Computed values

MnIrSi (Pnma) by r2SCAN+rVV10 → density of states within about 0.4 eV of the Fermi level 0.323 states/eV per atom, spin polarisation near the Fermi level -13.66 %, largest spin moment on one atom 3.599 μB; vs experiment: ordered moment = 3.8 μB (for Mn, non-collinear cycloidal magnetic structure, neutron scattering)
NbS2, sheet by PBEsol → density of states within about 0.4 eV of the Fermi level 0.678 states/eV per atom, highest zone-centre vibration of the computed cell 387.8 cm⁻¹
NiAs-type BiNi (P63/mmc) by PBE → density of states within about 0.4 eV of the Fermi level 0.620 states/eV per atom
Hf2Ge (I4/mcm), neutral Ge vacancy (V_Ge), supercell of 24 atoms by PBEsol → density of states within about 0.4 eV of the Fermi level 0.539 states/eV per atom
NbWS3Se, sheet by PBE → density of states within about 0.4 eV of the Fermi level 0.434 states/eV per atom
MgCuAl2 (Cmcm), neutral interstitial H atom (H_i), supercell of 32 atoms by WC → density of states within about 0.4 eV of the Fermi level 0.257 states/eV per atom
MoSi7C8 (R3m) by LDA → density of states within about 0.4 eV of the Fermi level 0.122 states/eV per atom
Pt2AgZn (Pmmm), neutral Pt vacancy, under +1% of biaxial strain in the (100) plane ({100} on the underlying tetragonal axes), 32-atom cell by PBEsol → density of states within about 0.4 eV of the Fermi level 0.393 states/eV per atom
ZrTiSi4 (Pmmn) by PBEsol → density of states within about 0.4 eV of the Fermi level 0.259 states/eV per atom
PtMo3Te4Se4 (Pm) by rVV10 → density of states within about 0.4 eV of the Fermi level 0.363 states/eV per atom
In4NP2Sb (P-4m2), P-site Ge (Ge_P), sublattice concentration 1/8 by PBE → density of states within about 0.4 eV of the Fermi level 0.146 states/eV per atom
Ti3W3Al2C4 (P-3m1) by r²SCAN → density of states within about 0.4 eV of the Fermi level 0.323 states/eV per atom
TaWMoS6 (P3m1), S-site Te (Te_S) (site 4 of 6), sublattice concentration 1/24 by r2SCAN+D3(BJ) → density of states within about 0.4 eV of the Fermi level 0.238 states/eV per atom
LiMgOs2O6 (R32) by PBEsol → density of states within about 0.4 eV of the Fermi level 0.545 states/eV per atom
Ga3AlN3P (P3m1), Ga-site Hg (Hg_Ga) (site 3 of 3), sublattice concentration 1/12 by PBEsol+D3 → density of states within about 0.4 eV of the Fermi level 0.068 states/eV per atom
W2Ta2S3Te4Se (P3m1) by LDA → density of states within about 0.4 eV of the Fermi level 0.502 states/eV per atom
CaCdBiF (P4/nmm), Sn substituting for Bi, 1 in 8 by r²SCAN → density of states within about 0.4 eV of the Fermi level 0.116 states/eV per atom
ordered Ba0.75Sr0.25 (Fm-3m) by WC → density of states within about 0.4 eV of the Fermi level 1.504 states/eV per atom
Ba2FeTaO6 (P4/mmm) by BLYP → density of states within about 0.4 eV of the Fermi level 0.202 states/eV per atom, spin polarisation near the Fermi level -45.18 %, largest spin moment on one atom 3.445 μB
ordered Mg0.5Zn0.5 (P63/mmc) by PBEsol → density of states within about 0.4 eV of the Fermi level 0.334 states/eV per atom
TiCuAl4 (I-4m2), Cu-site Pd (Pd_Cu), sublattice concentration 1/4 by PBE → density of states within about 0.4 eV of the Fermi level 0.423 states/eV per atom
TiTaNi4 (F-43m), neutral Ti vacancy (V_Ti), supercell of 24 atoms by vdW-DF-C09 → density of states within about 0.4 eV of the Fermi level 1.101 states/eV per atom, net spin moment of the cell 0.003 μB, largest spin moment on one atom 0.001 μB
Cu3Au-type PtNi3 by PBEsol → density of states within about 0.4 eV of the Fermi level 1.494 states/eV per atom, spin polarisation near the Fermi level -51.06 %, shear modulus (Hill average) 101.6 GPa, Young's modulus (Hill average) 266.4 GPa, elastic constant C11 317.9 GPa, elastic constant C12 193.1 GPa
ZrNbCN (R3m), neutral Nb vacancy, 28-atom cell by LDA → density of states within about 0.4 eV of the Fermi level 0.259 states/eV per atom
V2S2SeTe (P3m1), vanadium-site In (In_V) (next to 3 Se and 3 Te), doped with 8.33% indium by PBE+D3(BJ) → density of states within about 0.4 eV of the Fermi level 0.580 states/eV per atom, spin polarisation near the Fermi level -4.09 %, net spin moment of the cell 9.988 μB, largest spin moment on one atom 1.237 μB
cubic Mg2Sn, neutral Mg vacancy (V_Mg), supercell of 24 atoms by LDA (remark: doubtful) → density of states within about 0.4 eV of the Fermi level 0.245 states/eV per atom
BaCu3O4 (Cmmm), neutral Cu vacancy (V_Cu) (site 1 of 2), supercell of 32 atoms by LDA → density of states within about 0.4 eV of the Fermi level 0.344 states/eV per atom
Ti3Pd5 (P4/mmm) by PBE → density of states within about 0.4 eV of the Fermi level 0.805 states/eV per atom
cubic ZrN by LDA → density of states within about 0.4 eV of the Fermi level 0.307 states/eV per atom
Si2CGe (R3m), B substituting for C, 1 in 16 by PBEsol → density of states within about 0.4 eV of the Fermi level 0.211 states/eV per atom
MnP-type PdGe, Ge-site Si (Si_Ge), sublattice concentration 1/16 by PBEsol → density of states within about 0.4 eV of the Fermi level 0.281 states/eV per atom
Si3CSn2 (P3m1), neutral Si interstitial, 24-atom cell by PBEsol → density of states within about 0.4 eV of the Fermi level 0.257 states/eV per atom